- Pd6CuGa [P4/mmm], neutral N interstitial, 32-atom cell: HISS (remark: doubtful: the cells may differ in a second way, such as a distortion that only some of them made, so their differences needn't come from the stated change) density of states within about 0.4 eV of the Fermi energy 0.488 states/eV per atom
- Y₁₃PbAs₇Sb₇ [R3]: r2SCAN density of states within about 0.4 eV of the Fermi energy 0.204 states/eV per atom
- CrWCN [P3m1]: HSE06 theoretical E_gap 0.00 eV
- Zr₄NbC₅ [R-3m], nitrogen on the carbon site (NC) (site 1 of 3), dopant: N, 5%: PBEsol density of states within about 0.4 eV of the Fermi energy 0.233 states/eV per atom
- LaPdZn [P31m]: HISS density of states within about 0.4 eV of the Fermi energy 0.552 states/eV per atom
- GeSeO [P3₁]: r2SCAN formation energy per atom -0.91 eV atom⁻¹
- K₄ZnAsP [R3m]: revTPSS volume per atom 35.3 Å^3/atom
- VPd₁₂Ag₃ [P4/mmm]: MS-PBEl density of states within about 0.4 eV of the Fermi energy 0.939 states/eV per atom
- KCuS [P6₃/mmc], neutral antisite sulfur on the copper sublattice (SCu), 24-atom supercell, referenced to the pure elements: r2SCAN+D4 ΔEf 0.94 eV
- Rb₂Se₅ [C2/m], neutral selenium monovacancy (VSe) (4-fold site), 28-atom supercell, Se-rich conditions: PET-OMat-S+D3(BJ) (machine-learned potential) ΔEf 0.96 eV
- Ti₄CuGaN₂ [P-6m2], neutral native copper interstitial (Cuᵢ), 32-atom supercell, referenced to the pure elements: PBEsol ΔEf -0.29 eV
- La4SbP2Se [P2/m], neutral P interstitial, 32-atom cell: r2SCAN+D4 density of states within about 0.4 eV of the Fermi energy 0.322 states/eV per atom
- Ni₅Au [Cmmm]: SevenNet-0 (machine-learned potential) volume per atom 12.0 Å^3/atom
- Y₈NSe₃S₃ [R-3m], neutral native yttrium interstitial (Yᵢ), 30-atom supercell, referenced to the pure elements: HSE06 (remark: doubtful: it includes the strain energy of another functional's geometry) ΔEf 3.20 eV
- Sr₅Se₄Te [I4/m]: PBEsol lowest Γ-point phonon frequency excluding acoustic modes (imaginary reported as negative) 62.70 cm-1
- Ba₄GaO [Pmn2₁], (1 0 0) face, 10.6 Å thick layer: r2SCAN theoretical E_gap 0.00 eV